DFT results

With r2SCAN, we obtain for ZrNbC₂ (space group R-3m, rhombohedral) a computed electronic band gap of 0.00 eV.